DFT results

crystal & system & functional & O–H internuclear separation for the new bond in the second-listed product [Å] & MBO of the newly formed O–H bond in product 2 & Hirshfeld charge of the oxygen atom in the second product [e] \\
\hline
the gas-phase abstraction Ni(tmeda)Cl2 + O → Ni(CH3N(CH3)CH2CHN(CH3)CH3)Cl2 + OH & tmeda: tetramethylethylenediamine & ωB97X-D3(BJ) & 0.98 & 0.99 & -0.17 \\